Calculated properties

Calculations on SrCa₃Pt₂Pd (#166) (ordered R3̄m structure with 50% unlike-atom pairs) with HISS (remark: doubtful: it includes the strain energy of another functional's geometry) yield a relative energy vs. the R3m ordering with 50% heteroatomic pairs of 0.307 meV atom⁻¹.